gaseous Ta(NH2)3, name: triamidotantalum by PBE0-D3(BJ)//ωB97X-D3(BJ) (remark: not checked against measurements; more diffuse functions might bind the anion more; the ion is at best metastable) → electron affinity (adiabatic) 0.04 eV, VDE (anion) 0.13 eV
reaction Ni(CH2CHCH)(Cp)* → Ni(Cp)* + CH2CHCH* on Ni(111) by harmonic transition-state theory on rev-vdW-DF2 (remark: this method missed its lab check on barriers) → lg(k$_{fwd}$/s⁻¹) at 200 °C 10.6, lg(k$_{fwd}$/s⁻¹) at 300 °C 11.0, lg(k$_{fwd}$/s⁻¹) at 400 °C 11.3, log₁₀(k_−1/s⁻¹), reverse step, per site with θ = 1 for each reacting adsorbate, T = 300 °C 11.4
tetragonal RbCu$_4$Se$_3$ in P4/mmm, #123, r2SCAN-optimized geometry by PBEsol → ballistic conductance per unit area across the (001) plane 0.0804 ×10¹⁵ S/m², ballistic conductance per unit area across the (100) plane 0.280 ×10¹⁵ S/m², ballistic conductance per unit area across the (110) plane 0.263 ×10¹⁵ S/m², ballistic conductance per unit area across the (101) plane 0.264 ×10¹⁵ S/m², ballistic conductance per unit area across the (111) plane 0.256 ×10¹⁵ S/m²
clean platinum (111) surface, reaction Hf(NMe2)4 → C8H23HfN4* + H* (by C-H scission; Hf(NMe2)4 = tetrakis(dimethylamido)hafnium) at a full inhibitor layer of trimethoxy(propyl)silane (bound by Si(nPr)(OMe)3 → SiC6H15O3* + ½ H2; 1.8 per nm²), less one molecule per cell,, surface cell area 1.67 nm², p = 10 Pa by transition-state theory on r2SCAN+rVV10 (remark: not checked against measurements; assumes that the H is carried off; with estimated vibrations) → base-10 logarithm of the per-site net rate in s⁻¹ at 150 °C, assuming no competing reactions 2.7, base-10 logarithm of the per-site net rate in s⁻¹ at 250 °C, assuming no competing reactions 4.0, base-10 logarithm of the per-site net rate in s⁻¹ at 350 °C, assuming no competing reactions 4.0